When rhodium (111) surface, bare before adsorption, with 12.1 × 10¹⁴ O atoms/cm² adsorbed (simulation cell with a 0.75 nm² cross-section parallel to the surface) is calculated with r2SCAN+rVV10 (remark: a rebuilt layer, which a real surface needn't reach; r2SCAN+rVV10's magnetism here may be an artefact), the mean Bader charge before modification of surface Rh bonded to 2 O of the added atoms is -0.05 e, the Q_Bader (mean, after modification) of surface Rh bonded to 2 added O is 0.47 e, the pre-modification average Rh–Rh back-bond distance (bonds that remain unbroken) at surface Rh sites that bind 2 added O is 2.668 angstrom and the average length of the unbroken Rh–Rh back bonds after surface modification, for surface Rh atoms with 2 added O attached is 2.676 angstrom.
When silicon (100)-(2×1) with a single bromine on each dimer atom, after 0.8 Br per nm² are replaced by fluorine (simulation cell with a 1.18 nm² cross-section parallel to the surface) is calculated with r2SCAN+rVV10, the mean Bader charge before modification of surface Si bonded to 1 F of the added atoms is 0.64 e, the Q_Bader (mean, after modification) of surface Si bonded to 1 added F is 0.91 e, the pre-modification average Si–Si back-bond distance (bonds that remain unbroken) at surface Si sites that bind 1 added F is 2.375 angstrom and the average length of the unbroken Si–Si back bonds after surface modification, for surface Si atoms with 1 added F attached is 2.373 angstrom.
When pristine CoSi₂(111) slab with Si-Co-Si trilayer termination after S adsorption at 16.4 per nm² (simulation cell with a 1.10 nm² cross-section parallel to the surface) is calculated with r2SCAN+rVV10 (remark: a rebuilt layer, which a real surface needn't reach), the mean net Bader charge before modification, lifted surface Si atoms bonded to 4 added S atoms is 0.41 e and the mean Bader charge after the modification, lifted surface Si bonded to 4 S of the added atoms is 2.70 e.
When a rearranged form of fluorinated hexagonal La₂O₃(0001), with F, after adsorbing 0.8 HF per nm² (simulation cell with a 1.20 nm² cross-section parallel to the surface) is calculated with r2SCAN+rVV10 (remark: a rebuilt layer, which a real surface needn't reach), the mean net Bader charge before modification, lifted surface O atoms bonded to 1 added H atoms is -1.37 e, the mean Bader charge after the modification, lifted surface O bonded to 1 H of the added atoms is -1.32 e, the average length of the intact O–La back bonds before surface modification (lifted surface O bonded to 1 added H) is 2.379 angstrom and the mean intact O–La back-bond length after modification for a raised surface O atom bound to 1 added H is 2.614 angstrom.
We ran r2SCAN+rVV10 on initially bare amorphous Al2O3, after replacing 0.9 O per nm² by S (1.11 nm² cell) (remark: one patch of a glass that a learned potential made) and found that its mean Bader charge before modification of surface Al bonded to 1 S of the added atoms is 2.57 e, its Q_Bader (mean, after modification) of surface Al bonded to 1 added S is 2.51 e, its pre-modification average Al–O back-bond distance (bonds that remain unbroken) at surface Al sites that bind 1 added S is 1.822 angstrom and its mean Al–O back-bond length after modification, intact back bonds of surface Al bonded to 1 added S is 1.811 angstrom.
When initially clean amorphous InGaZnO₄ after adsorption of 3.4 HCl/nm² (simulation cell with a 1.16 nm² cross-section parallel to the surface) is calculated with r2SCAN+rVV10 (remark: a rebuilt layer, which a real surface needn't reach; one patch of a glass that a learned potential made), the mean Bader charge before modification of surface Zn bonded to 1 Cl of the added atoms is 1.28 e, the Q_Bader (mean, after modification) of surface Zn bonded to 1 added Cl is 1.27 e, the pre-modification average Zn–O back-bond distance (bonds that remain unbroken) at surface Zn sites that bind 1 added Cl is 1.917 angstrom and the mean Zn–O back-bond length after modification, intact back bonds of surface Zn bonded to 1 added Cl is 1.952 angstrom.
We ran r2SCAN+rVV10 on initially bare tetragonal SrTiO3(001), SrO-ended, after replacing 9.9 O per nm² by S (simulation cell with a 1.21 nm² cross-section parallel to the surface) (remark: the slab may be too thin; this coverage is unstable against its neighbours, or a lower structure was missed) and found that its mean Bader charge before modification of surface Sr bonded to 2 S of the added atoms is 1.63 e, its Q_Bader (mean, after modification) of surface Sr bonded to 2 added S is 1.60 e, its pre-modification average Sr–O back-bond distance (bonds that remain unbroken) at surface Sr sites that bind 2 added S is 2.724 angstrom and its mean Sr–O back-bond length after modification, intact back bonds of surface Sr bonded to 2 added S is 2.833 angstrom.
When GaN(101̄0) terminated by one NH₂ per top Ga and one H per top N, loaded with 8.1 HCl/nm² (simulation cell with a 0.99 nm² cross-section parallel to the surface) is calculated with r2SCAN+rVV10, the mean Bader charge before modification of surface N bonded to 1 H of the added atoms is -1.31 e and the Q_Bader (mean, after modification) of surface N bonded to 1 added H is -1.25 e.
We ran r2SCAN+rVV10 on initially bare (110)-oriented GaAs after a surface uptake of 6.7 × 10¹⁴ HCl/cm² (simulation cell with a 1.35 nm² cross-section parallel to the surface) (remark: a rebuilt layer, which a real surface needn't reach) and found that its mean net Bader charge before modification, lifted surface As atoms bonded to 2 added H atoms is -0.63 e, its mean Bader charge after the modification, lifted surface As bonded to 2 H of the added atoms is 0.22 e, its average length of the intact As–Ga back bonds before surface modification (lifted surface As bonded to 2 added H) is 2.417 angstrom and its mean intact As–Ga back-bond length after modification for a raised surface As atom bound to 2 added H is 2.447 angstrom.